Simulation summary

We ran GGA-PBE on a (111)-oriented surface of vacancy-ordered double perovskite cesium tellurium iodide (d_slab = 20.1 Å) and found that its EA is 4.26 eV.
We ran HSE on the (010) surface of ScAlN2 (Pmmn) (4.4 Å film) and found that its EA is 1.72 eV.
When a (11-20)-oriented surface of MgHg2S3 (#156) (d_slab = 4.1 Å) is calculated with r²SCAN, the EA is 3.97 eV.
In the lab, Na3Sb (hexagonal, P63/mmc) shows an electron affinity of 2.5 eV (n-type photocathode). We ran r²SCAN on the (0001) surface of hexagonal Na3Sb (P63/mmc) (4.7 Å film) and found that its EA is 1.79 eV.
Experimentally, ZrO2 (phase not stated) has an electron affinity of 2.4 eV. We ran GGA-PBE on a (001)-oriented surface of baddeleyite (zirconium dioxide) (d_slab = 10.6 Å) and found that its EA is 3.21 eV.
When a (010)-oriented surface of sodium sulphate-V (d_slab = 9.8 Å) is calculated with DFT-LDA, the EA is 2.32 eV.
When a free-standing 2D crystal of SbVC2 (#160) (layer number N = 1) is calculated with GGA-PBE (remark: doubtful), the EA is 5.24 eV.
When a (11-20)-oriented surface of Ga2NAs (#160) (d_slab = 7.2 Å) is calculated with GGA-PBEsol, the EA is 4.41 eV.
We ran PBE0@PBE on a (010)-oriented surface of GaAl4Sb5 (#44) (d_slab = 10.9 Å) and found that its EA is 3.61 eV.
When a free-standing 2D crystal of TaVO5 (#11) (layer number N = 1) is calculated with GGA-PBEsol, the EA is 6.74 eV.
We ran PBE0@PBE on the (11-20) surface of GeSi5 (P3m1) (3.9 Å film, hydrogen-capped) and found that its EA is 2.34 eV.
When a sheet of GeSb2Se2Te2 (R3m) (1 layer) is calculated with rev-vdW-DF2 (remark: doubtful), the EA is 5.07 eV.